{"formula": "Ta8Ru(110) surface", "sg": "#139", "case": "13.8 Å film", "xc": "DFT-HSE06", "calculated band gap [eV]": 0.0}
{"formula": "Ti2Si", "sg": "#157", "case": "neutral V(Ti) center (11-fold site), 27-atom cell, Si-rich", "xc": "DFT-PBEsol", "formation energy [eV]": 2.9}